Computed values

CuSnBiSe3 (space group P21/m), (010) surface, 8.1 Å film
functional: r2SCAN meta-GGA
E_vac − E_VBM: 5.03 eV

CdTe₃Zn₂ (space group Imm2), (010) surface plane, thickness t = 13.2 Å
functional: DFT-LDA
E_vac − E_VBM: 5.40 eV